Compound, Symmetry, System, Method, Remark, ³¹P isotropic hyperfine interaction a_iso [MHz], ³¹P anisotropic hyperfine coupling constant b (A∥ = a + 2b) [MHz]
zinc-blende InP, F-43m, "(V(In) + N(P)) complex, charge -2, spin 1/2, about Cs symmetry, nucleus: P with 3 In at 2.55 to 2.56 Å, with the most spin", HSE06 hybrid DFT, the isotropic part lacks core polarization, 287, 241
zinc-blende GaP, -, "Ti(Ga) center, charge -1, spin 1, about Td symmetry, nucleus: P with 3 Ga at 2.33 Å and 1 Ti at 2.45 Å, 2.45 Å from the atom with the most spin, mean of 4 alike", r2SCAN on HSE06 geometries, the isotropic part lacks core polarization, -47.8, -1.33